Computed values

monoclinic ZrO2 (space group P21/c), Te on O's site, charge -1, spin 1/2, on the O site with 3 Zr at a mean 2.09 Å, about C1 symmetry, nucleus: Zr with 6 O at 2.11 to 2.26 Å and 1 Te at 2.60 Å, with the most spin
functional: DD-PBE0 on HSE06 geometries
remark: hardly checked against measurements for such a metal; much of the isotropic part may be the PAW potential's error; the isotropic part is numerically unsure by about 3 MHz; the orbital term is left out, and may be large; the isotropic part lacks core polarization
⁹¹Zr isotropic hyperfine coupling constant: 64.3 MHz

HfZrO$_4$ (HZO) (space group Pc), Al$_{Zr}$-Ta$_{Hf}$, polar orthorhombic phase, Hf and Zr in alternate (001) planes, charge -1, spin 1/2, about C1 symmetry, nucleus: Zr with 7 O at 2.05 to 2.31 Å, 3.43 Å from the atom with the most spin
functional: r²SCAN on HSE06 geometries
remark: hardly checked against measurements for such a metal; the isotropic part is numerically unsure by about 3 MHz; the isotropic part lacks core polarization; in a test radical the isotropic part was over 25% off the all-electron value
⁹¹Zr isotropic hyperfine coupling constant: -1.60 MHz